First-principles data

HSE06 on r2SCAN geometries predicts that InP (F-43m) with Y on 6.25% of the In sites (1.2×10²¹ cm⁻³) (periodic array of neutral dopants, at the undoped r2SCAN+rVV10 lattice, no spin-orbit coupling) (remark: not checked against measurements) has a VBM energy of the doped crystal relative to the pristine VBM, after alignment at the host cores of -0.127 eV, a retained spectral weight at the valence band maximum (VBM) of 94 %, an Y contribution to the valence band maximum of 3.7 %, a shift of the conduction band minimum on doping, referenced to the host atomic cores of 0.138 eV, a Bloch character retained by the conduction band edge of 92 % and a percentage contribution of yttrium to the conduction band minimum (CBM) of 0.7 %.
LAK on r2SCAN geometries gives InN (space group P63mc) doped with 2.0×10²¹ cm⁻³ S (6.25% of the N sublattice) (non-SOC calculation, ordered array of neutral impurities, host at its undoped r2SCAN lattice constants) (remark: not checked against measurements) a VBM energy of the doped crystal relative to the pristine VBM, after alignment at the host cores of -0.082 eV, a retained spectral weight at the valence band maximum (VBM) of 91 %, a S contribution to the valence band maximum of 1.1 %, a shift of the conduction band minimum on doping, referenced to the host atomic cores of -0.040 eV, a Bloch character retained by the conduction band edge of 96 % and a percentage contribution of sulfur to the conduction band minimum (CBM) of 1.5 %.
TASK on r2SCAN geometries gives AlN (space group P63mc) doped with 3.0×10²¹ cm⁻³ Ge (6.25% of the Al sublattice) (non-SOC calculation, ordered array of neutral impurities, host at its undoped r2SCAN lattice constants) (remark: not checked against measurements; its carriers are neither clearly free nor bound) a VBM energy of the doped crystal relative to the pristine VBM, after alignment at the host cores of -0.058 eV, a retained spectral weight at the valence band maximum (VBM) of 98 %, a Ge contribution to the valence band maximum of 0.9 % and a valence-band-edge spin splitting ΔE_v (minority − majority) of 0.041 eV.
TASK on r2SCAN geometries predicts that InAlP2(P-4m2):C_P 3.12%, 6.8×10²⁰ cm⁻³ (non-SOC calculation, ordered alloy host at its undoped r2SCAN lattice constants, periodic neutral impurity array) (remark: not checked against measurements) has a VBM energy of the doped crystal relative to the pristine VBM, after alignment at the host cores of 0.064 eV, a retained spectral weight at the valence band maximum (VBM) of 99 %, a C contribution to the valence band maximum of 2.8 %, a shift of the conduction band minimum on doping, referenced to the host atomic cores of 0.051 eV, a Bloch character retained by the conduction band edge of 99 % and a percentage contribution of carbon to the conduction band minimum (CBM) of 1.1 %.